- ordered Na0.5Li1.5SrS2 (Cm, no. 8): DFT (PBEsol) bulk modulus 44 GPa
- Sr2CdH6 (Fm-3m, no. 225): DFT (r2SCAN) lowest optical phonon at the zone centre (negative if imaginary) -309.6 cm⁻¹, mean electronic relative permittivity 5.031, long-wavelength refractive index (mean over directions) 2.243, birefringence (extraordinary less ordinary index) 0.000